DFT results

Co-Cu-Al compound Co3Cu4Al7 (space group P4/mmm) by DFT (PBEsol) -> formation energy -0.39 eV atom⁻¹
YScO3 (yttrium orthoscandate) (space group Pmn2_1) by DFT (LDA) (remark: doubtful: it includes the strain energy of another functional's geometry) -> formation energy -3.81 eV atom⁻¹